DFT results

r2SCAN+U predicts that trigonal RuNiBa3SbO9 (P-3m1, #164) has an energy separation to the next valence band of the same spin of 0.15 eV.

r2SCAN meta-GGA predicts that hexagonal Mn2SbAs (P-6m2, #187) has a partial DOS of Mn 3d states at EF per eV and Mn atom of 0.43, a partial DOS of Sb 5s states at EF per eV and Sb atom of 0.029, a partial DOS of Sb 5p states at EF per eV and Sb atom of 0.29, a partial DOS of As 4s states at EF per eV and As atom of 0.018 and a partial DOS of As 4p states at EF per eV and As atom of 0.33.

r2SCAN meta-GGA gives trigonal Bi4Au2Pd9 (P-3m1, #164) a formation energy per atom of -0.18 eV/atom.

r2SCAN+rVV10 predicts that monoclinic Ni(NH3)4(SCN)2 (C2/m, #12) has a net magnetization of 0.09 μB per atom.

r2SCAN meta-GGA gives cubic GaCu6O8 (Fm-3m, #225) a mean Bader basin volume V_Bader of Cu of 13.7 Å^3, a mean Bader basin volume V_Bader of Ga of 7.7 Å^3 and a mean Bader basin volume V_Bader of O of 11.2 Å^3.

r2SCAN meta-GGA gives Sc6GaS4 (Cmcm) a Sc 3d orbital occupancy per atom of 1.9, an EF-referenced center of mass of the occupied Sc 3d partial DOS of -2.76 eV, a Ga 4s orbital occupancy per atom of 1.3, an EF-referenced center of mass of the occupied Ga 4s partial DOS of -6.34 eV, a Ga 4p orbital occupancy per atom of 2.8 and an EF-referenced center of mass of the occupied Ga 4p partial DOS of -1.75 eV.

r2SCAN + spin-orbit coupling gives hexagonal TiLi8O6 (P6_3cm, #185) a VB spin splitting of 0.00 meV and a spin splitting ΔCB of 0.00 meV.

r2SCAN meta-GGA predicts that cubic AuTi6Sb (Pm-3, #200) has an electronic DOS at the Fermi energy of 0.71 per eV per atom.

r2SCAN+U gives monoclinic AgVO5As (C2/c, #15) an As–O nearest-neighbor distance of 1.69 Å, a V–O nearest-neighbor distance of 1.82 Å and an Ag–O nearest-neighbor distance of 2.42 Å.

r2SCAN meta-GGA gives tetragonal Mg2YCa (P4/mmm, #123) an electronic DOS at the Fermi energy of 0.61 per eV per atom.

r2SCAN meta-GGA predicts that recoil-free γ-ray resonance absorption by iridium-193 in rhombohedral Ir2Te3 (R-3c, #167) has an isomer shift (IS) at the Ir site relative to Ir metal of -0.56 mm/s.

r2SCAN meta-GGA gives cubic GaAgLa2 (Fm-3m, #225) an Im ε_inter at ħω = 3 eV of 9.0 and an Im ε_inter at ħω = 5 eV of 6.2.

r2SCAN+rVV10 predicts that monoclinic C5H8NO4Tl (P2_1, #4) has a stiffness coefficient c11 of 41.2 GPa, a stiffness coefficient c12 of 23.3 GPa, a stiffness coefficient c13 of 10.6 GPa, a stiffness coefficient c22 of 39.9 GPa, a stiffness coefficient c23 of 6.0 GPa and a stiffness coefficient c33 of 41.2 GPa.

r2SCAN meta-GGA predicts that tetragonal Tc2Zr3Mg (P4/mmm, #123) has a Zr–Tc nearest-neighbor distance of 2.77 Å and a Mg–Zr nearest-neighbor distance of 3.16 Å.

r2SCAN meta-GGA predicts that tetragonal W5Ta3 (P4/mmm, #123) (remark: metallic, and in good metals electrons carry most of the heat) has an electronic part of the thermal conductivity at 300 K derived from the electrical resistivity via the W–F law of 150 W m-1 K-1, a bulk/shear modulus ratio of 2.41, a speed of longitudinal sound waves of 4.81 km/s, a vt of 2.49 km/s, a Debye-averaged speed of sound of 2.79 km/s, a θ_Debye of 325 K and a κ_min of 0.84 W m-1 K-1.

r2SCAN meta-GGA gives orthorhombic GaY2P (Cmcm, #63) a B0 of 79 GPa.

r2SCAN meta-GGA gives monoclinic Fe3MnP4 (Pm, #6) a logarithmic derivative of the magnetic moment with respect to volume of 2.99 and a bulk modulus of 155 GPa.

HSE06 hybrid DFT gives triclinic Al2MgCa4Si3O14 (P1, #1) a calculated band gap of 6.03 eV.

r2SCAN meta-GGA predicts that orthorhombic BiPd5 (Cmme, #67) has a real relative permittivity (n² − k²) at 633 nm of -9.8 and an imaginary part of the dielectric function at 633 nm of 22.

r2SCAN meta-GGA predicts that orthorhombic IrRuCoW (Pmmm, #47) has a W 5d orbital occupancy per atom of 4.8, an EF-referenced center of mass of the occupied W 5d partial DOS of -3.78 eV, a Co 3d orbital occupancy per atom of 7.8, an EF-referenced center of mass of the occupied Co 3d partial DOS of -2.09 eV, a Ru 4d orbital occupancy per atom of 7.3 and an EF-referenced center of mass of the occupied Ru 4d partial DOS of -3.22 eV.

r2SCAN meta-GGA gives tetragonal Pt5Rh4Ru (P4/mmm, #123) an Im ε_inter at ħω = 0.5 eV of 161, an Im ε_inter at ħω = 0.75 eV of 82, an Im ε_inter at ħω = 1 eV of 58, an Im ε_inter at ħω = 1.25 eV of 47, an Im ε_inter at ħω = 1.5 eV of 38 and an Im ε_inter at ħω = 2 eV of 26.

r2SCAN meta-GGA gives BaRhPF (P4/nmm) a volume-normalized absorption cross section of a small nanosphere in water (400–700 nm) of 15 μm²/μm³ and a volume-normalized absorption cross section of a small nanosphere in water (700–1350 nm) of 12 μm²/μm³.

r2SCAN meta-GGA predicts that orthorhombic Zn6Mg6Y (Immm, #71) has a ħω_p of 4.97 eV, a r.m.s. Fermi speed of 8.42 ×10⁵ m/s, a product of electrical resistivity ρ and carrier mean free path λ of 17.9 ×10⁻¹⁶ Ω m², a minimum plasma energy ħω_p of 4.07 eV, an ωp,max of 6.03 eV and a product of resistivity and electron mean free path along the most favourable axis of 12.9 ×10⁻¹⁶ Ω m².

r2SCAN+rVV10 predicts that In2UCl4F2 (C2/m) has a U spin moment magnitude (with SOC) of 1.49 μB and a total spin moment (SOC included) of 1.90 μB per formula unit.